When the reaction OH* + MeOH → OMe* + H2O (surface group's replacement) on hydroxylated bixbyite In2O3(111) with 3.4 bridging OH/nm² (1.78 nm² cell) is calculated with r²SCAN+rVV10, the d(In-O) of the new bond, product is 2.27 Å.